Simulation summary

PET-OMAD-S (machine-learned potential) predicts that a neutral vacancy on the C sublattice (VC) in hexagonal C2HfTa3 in P63/mmc, hexagonal (48-atom cell, chemical potentials of the pure elements) has a ΔE_f of 1.49 eV.
DFT (r2SCAN) gives neutral interstitial Cl (Cl_i) in rhombohedral Cl12CoSc7 in R-3, rhombohedral (40-atom cell, chemical potentials of the pure elements) a ΔE_f of -1.15 eV.